harmonic transition-state theory on rev-vdW-DF2 predicts that the elementary step Mo((CH3)3CN)2Cl2* → Mo((CH3)3CN)Cl2* + (CH3)3CN* on an B-precovered (24.0 nm⁻²) Mo(110) slab (slab area 1.75 × 10⁻¹⁴ cm² per cell) (remark: this method missed its lab check on clean surfaces' barriers; the barrier may be far too high, as the path may not begin at the reactant's lowest pose; the search may have missed a lower arrangement of the layer; may be too fast, as any rise to the separated fragments isn't counted) has a log10 of the probability of reaction per surface impingement from the gas at 300 °C of 0.0.

harmonic transition-state theory on optB88-vdW//rev-vdW-DF2 predicts that bond cleavage in HCOOH* yielding CHOH* and O* on the (111) facet of Rh after preadsorption of 1.9 C5H4Et per nm² (slab area 1.57 × 10⁻¹⁴ cm² per cell) (remark: the same calculation in rev-vdW-DF2 missed its lab check on clean surfaces' barriers; any barrier to entering the layer is left out) has a common logarithm of the reaction probability per surface collision from the gas phase at 300 °C, layer blocking not included of -5.9.

harmonic transition-state theory on rev-vdW-DF2 gives the elementary step NH3* → NH2* + H* on CO-covered Ru(0001) with 9.8 preadsorbed CO per nm² (slab area 1.02 × 10⁻¹⁴ cm² per cell) (remark: this method missed its lab check on clean surfaces' barriers; any barrier to entering the layer is left out) a common logarithm of the reaction probability per surface collision from the gas phase at 300 °C, layer blocking not included of -2.2.

harmonic transition-state theory on r2SCAN+rVV10//rev-vdW-DF2 predicts that the elementary step Ir(CH2CHCH2)(CO)3* → Ir(CH2CCH2)(CO)3* + H* on NH-covered Ir(111) with 5.6 preadsorbed NH per nm² (slab area 1.61 × 10⁻¹⁴ cm² per cell) (remark: the same calculation in rev-vdW-DF2 missed its lab check on clean surfaces' barriers; the layer has a lower arrangement that the search missed; the layer rearranges into a higher form than its reference, and a lower one may exist; the search may have missed a lower arrangement of the layer; may be too fast, as any rise to the separated fragments isn't counted) has a common logarithm of the reaction probability per surface collision from the gas phase at 300 °C, layer blocking not included of 0.0.